When PtTe (space group R-3m) is calculated with r2SCAN (remark: doubtful: it includes the strain energy of another functional's geometry), the formation energy is -0.40 eV/atom.
When Li2InSn (space group No. 225) is calculated with PET-OMAD-S (machine-learned potential) (remark: without LO-TO splitting), the highest zone-center phonon frequency is 295 cm-1.